Calculated properties

r2SCAN+rVV10 predicts that an isolated Cu adatom on Mo(110) whose top layer contains Ti at a fraction of 1/4 (remark: this method missed its lab check on metal adatoms; the added element's arrangement is assumed) has an adsorption energy from the free atom (negative if bound) of -3.828 eV. RPBE gives a single Cu adatom on two layers of pseudomorphic Ir on Ru(0001) (remark: the same calculation in r2SCAN+rVV10 missed its lab check on metal adatoms; the added element's arrangement is assumed) an adsorption energy from the free atom (negative if bound) of -2.858 eV. r2SCAN+rVV10 gives a single Cu adatom on a bilayer of Zn adopting the in-plane lattice of Cu(111) (remark: this method missed its lab check on metal adatoms; the adatom is metastable, as it's lower once it enters or rearranges the surface; the added element's arrangement is assumed) an adsorption energy from the free atom (negative if bound) of -2.462 eV.